First-principles data

r²SCAN predicts that ordered In$_{0.75}$Al$_{0.25}$P (space group Cm) has a mean electron mass of 0.12 electron masses.
SCAN predicts that MgLaLuO4 (space group I4mm) has a mean electron mass of 0.55 electron masses.
PBEsol gives NbTaLi$_2$O$_6$ (space group P4/m) a mean electron mass of 0.45 electron masses.
PBEsol predicts that YTaO4 (space group P-4m2) (at 3 GPa) (remark: doubtful) has a mean electron mass of 0.65 electron masses.
LDA predicts that Ge2Si (space group Imma) has a mean electron mass of 0.17 electron masses.
vdW-DF-cx gives SnHfSrPbO$_6$ (space group Pmmm) (P = 6 GPa) (remark: doubtful) a mean electron mass of 0.51 electron masses.
PBE gives chalcopyrite AlAgSe$_2$ a mean electron mass of 0.13 electron masses.
vdW-DF-cx predicts that ordered RuGe$_{0.125}$Si$_{0.875}$ (space group R3) (remark: doubtful: the gap is so narrow that the bands may be inverted) has a mean electron mass of 1.33 electron masses.
PBE gives LuYLa$_2$O$_6$ (space group P3m1) (uniaxial [11$\bar{2}$0] strain of +1.5%) (remark: doubtful) a mean electron mass of 1.62 electron masses.
LAK gives NbPb$_2$ScO$_6$ (space group P4/mmm) (remark: doubtful) a mean electron mass of 0.47 electron masses.
PBE gives CdCl2 (space group P42/mnm) a mean electron mass of 0.30 electron masses.
PBE gives ScTlS2 (space group P63/mmc) (remark: doubtful) a mean electron mass of 1.51 electron masses.
r2SCAN+rVV10 predicts that BaHfTi2O7 (space group Imma) (at 4 GPa) (remark: doubtful: the result may have an error that comes from the set-up or the analysis) has a mean electron mass of 0.93 electron masses.
PBE predicts that Ta$_2$O$_5$ (space group Pmm2) (under +1.5% shear between [001] and [100]) has a mean electron mass of 0.58 electron masses.
r²SCAN predicts that Hf2ZrSnS8 (space group I-42m) has a mean electron mass of 0.55 electron masses.
PBE gives Zn4HfSiO8 (space group I-4) a mean electron mass of 0.35 electron masses.